DFT results

Pt2TeS3 [P-3m1, #164]
functional: HSE06+D3(BJ)
remark: doubtful: it relaxed to a cell whose proportions differ from the given one's by over 8%
density of states within about 0.4 eV of the Fermi energy: 0.147 states/eV per atom
G_VRH: 45.69 GPa
Hill-averaged Young's modulus: 111.2 GPa
elastic modulus C11: 223.1 GPa
elastic modulus C12: 68.76 GPa
elastic modulus C13: 43.02 GPa